DFT results

Compound	System	Functional	Remark	Result
hydrogen-covered Si(001)-(2×1) surface, apart from the reaction site, with one germanium atom in the nearest equivalent top-layer site that has no bond to the reaction site	reaction Cl* + H* → HCl(g) (recombinative desorption) at neighbouring atoms of two dimers in one row (Si-Cl and Si-H), 2.36 nm² simulation cell	transition-state theory on HSE06-D3(BJ)//r2SCAN+rVV10	r2SCAN+rVV10 missed its lab check on barriers; a lower path may exist; the saddle may be that of another motion	lg(k/s⁻¹) at 400 °C -8.5; lg(k/s⁻¹) at 600 °C -3.1; lg(k/s⁻¹) at 800 °C 0.2; lg(k/s⁻¹) at 1000 °C 2.5
otherwise H-saturated Si(001)-2×1 with in-plane strain ε∥ = +1.5%	reaction Cl* + H* → HCl(g) (recombinative desorption) with one atom from each of two neighbouring top atoms that aren't dimerised (SiH-Cl and SiH-H), 2.44 nm² simulation cell	transition-state theory on ωB97M-V//r2SCAN+rVV10 with a CCSD(T) cluster correction	r2SCAN+rVV10 missed its lab check on barriers; a lower path may exist	lg(k/s⁻¹) at 400 °C -4.7; lg(k/s⁻¹) at 600 °C -0.6; lg(k/s⁻¹) at 800 °C 1.9; lg(k/s⁻¹) at 1000 °C 3.7
SH/H-terminated Ge(100)-(2×1), one of each per dimer, with all SH groups on the same side of the dimer row	reaction S-H* + MoO2Cl2 → S-MoO2Cl* + HCl (first ligand exchange), 1.28 nm² simulation cell	transition-state theory on HSE06-D3(BJ)//r2SCAN+rVV10	r2SCAN+rVV10 missed its lab check on barriers	log10 of the rate constant in s⁻¹ from the adsorbed state at 300 °C 6.7; log10 of the rate constant in s⁻¹ from the adsorbed state at 400 °C 7.5
OH-terminated α-quartz SiO₂(0001) (9.7 geminal silanols/nm²)	etch step (*O)2Si(OH)2 + HF(g) + H2O(g) → (*O)SiF(OH)2 + *OH + H2O(g) (HF breaking the Si-O back bond, with H2O as the proton's relay), in-plane supercell area: 1.44 nm2	transition-state theory on r2SCAN+rVV10	this method missed its lab check on barriers; the products lie above the transition state	log10 of the rate constant (s⁻¹) from the adsorbed state at 25 °C -13.0; log10 of the rate constant (s⁻¹) from the adsorbed state at 250 °C -2.6; log10 of the rate constant (s⁻¹) from the adsorbed state at 600 °C 2.9
β-Si₃N₄(0001) surface with 6.0 NH₂/nm² and 6.0 NH/nm²	reaction N-MoF5* + NH3 → N-MoF4(NH2)* + HF (co-reactant's ligand exchange; following N-H* + MoF6 → N-MoF5* + HF; the grafted Mo is bonded to one N of the surface; one surface proton has also moved), 1.50 nm² simulation cell	transition-state theory on r2SCAN+rVV10	this method missed its lab check on barriers; the products lie above the transition state; the saddle may be that of another motion	log10 of the rate constant in s⁻¹ from the adsorbed state at 300 °C 4.5; log10 of the rate constant in s⁻¹ from the adsorbed state at 400 °C 5.4
non-crystalline HfOF₂	ligand transfer F* + AlCl(CH3)2 → CH3* + AlFCl(CH3), which hands CH3 to a top Hf atom (originally bonded to 6 F), in-plane supercell area: 1.39 nm2	transition-state theory on ωB97M-V//r2SCAN+rVV10	r2SCAN+rVV10 missed its lab check on barriers; a higher saddle may lie on the way; a lower path may exist; one site of one small amorphous model; the barrier may be largely the molecule's release from another site; the products lie above the transition state	log10 of the rate constant (s⁻¹) from the adsorbed state at 150 °C -2.9; log10 of the rate constant (s⁻¹) from the adsorbed state at 250 °C -0.1; log10 of the rate constant (s⁻¹) from the adsorbed state at 350 °C 1.8
bare Ru(0001)	reaction Ru(dmbd)(CO)3 → Ru(dmbd)(CO)2* + CO* (dissociative adsorption; dmbd = 2,3-dimethylbutadiene), 1.01 nm² cell	transition-state theory on rev-vdW-DF2//r2SCAN+rVV10	r2SCAN+rVV10 missed its lab check on barriers; a lower path may exist	log10 of the rate constant in s⁻¹ from the adsorbed state at 100 °C 11.2; log10 of the rate constant in s⁻¹ from the adsorbed state at 200 °C 11.6; log10 of the rate constant in s⁻¹ from the adsorbed state at 300 °C 11.9; log10 of the rate constant in s⁻¹ from the adsorbed state at 400 °C 12.0
Ti(0001) with 0.8×10¹⁴ F/cm² on its terrace	etch step *TiF2 + *F → TiF3(g) (the Ti is an adatom, and takes F from the terrace), in-plane supercell area: 1.19 nm2	transition-state theory on r2SCAN+rVV10	not checked against measurements; r2SCAN+rVV10's magnetism here may be an artefact; the products lie above the transition state	log10[k(25 °C)/s⁻¹] for crossing the barrier 2.5; log10[k(250 °C)/s⁻¹] for crossing the barrier 7.0; log10[k(600 °C)/s⁻¹] for crossing the barrier 9.4
otherwise H-covered 4H-SiC(000-1) with bilayer steps	reaction PH3(g) → PH2* + H* (dissociative adsorption) at two neighbouring atoms of a step's edge (bare Si and bare Si), 2.62 nm² cell	transition-state theory on r2SCAN+rVV10	this method missed its lab check on barriers; a barrierless path may exist; a spin crossing wasn't calculated	log10 of the rate constant in s⁻¹ from the adsorbed state at 1100 °C 12.4; log10 of the rate constant in s⁻¹ from the adsorbed state at 1350 °C 12.5; log10 of the rate constant in s⁻¹ from the adsorbed state at 1600 °C 12.6
H-covered Ge0.875Sn0.125(001)-2×1, strained to the lattice of Ge (−1.9%)	reaction H* + H* → H2(g) (recombinative desorption) at neighbouring atoms of two dimers in one row (Ge-H and Ge-H), 2.56 nm² cell	transition-state theory on r2SCAN+rVV10	this method missed its lab check on barriers; one random arrangement of the alloy	lg(k/s⁻¹) at 300 °C 0.4; lg(k/s⁻¹) at 400 °C 2.4; lg(k/s⁻¹) at 500 °C 3.8
bare (0001) surface of α-Al₂O₃	reaction NH3 → NH2* + H* (dissociative adsorption), 1.37 nm² simulation cell	transition-state theory on ωB97M-V//r2SCAN+rVV10	r2SCAN+rVV10 missed its lab check on barriers	log10 of the rate constant in s⁻¹ from the adsorbed state at 100 °C -0.4; log10 of the rate constant in s⁻¹ from the adsorbed state at 200 °C 2.0; log10 of the rate constant in s⁻¹ from the adsorbed state at 300 °C 3.7; log10 of the rate constant in s⁻¹ from the adsorbed state at 400 °C 4.8
HfF₄ (1̄11) surface	ligand transfer F* + Hhfac → hfac* + HF, which hands hfac to a top Hf atom (originally bonded to 6 F), in-plane supercell area: 1.78 nm2	transition-state theory on rev-vdW-DF2//r2SCAN+rVV10	r2SCAN+rVV10 missed its lab check on barriers	log10 of the rate constant (s⁻¹) from the adsorbed state at 150 °C 5.6; log10 of the rate constant (s⁻¹) from the adsorbed state at 250 °C 6.9; log10 of the rate constant (s⁻¹) from the adsorbed state at 350 °C 7.8
amorphous InGaZnO4 with 6.9 OH per nm²	reaction O-ZrCl3* + H2O → O-ZrCl2(OH)* + HCl (co-reactant's ligand exchange; following O-H* + ZrCl4 → O-ZrCl3* + HCl; the grafted Zr is bonded to one O and one OH of the surface), 1.16 nm² cell	transition-state theory on rev-vdW-DF2//r2SCAN+rVV10	r2SCAN+rVV10 missed its lab check on barriers; a higher saddle may lie on the way; one patch of a glass that a learned potential made; other bonds change too; the products lie above the transition state; the reference surface relaxed to a lower form	log10 of the rate constant in s⁻¹ from the adsorbed state at 400 °C 6.5
clean (110) surface of GaSb	reaction Zn (adatom) + Ga (top layer) → Zn (top layer) + Ga (adatom) (an adatom's exchange into the top layer), 1.58 nm² simulation cell	transition-state theory on r2SCAN+rVV10	not checked against measurements	lg(k/s⁻¹) at 400 °C 6.1; lg(k/s⁻¹) at 550 °C 7.4; lg(k/s⁻¹) at 700 °C 8.2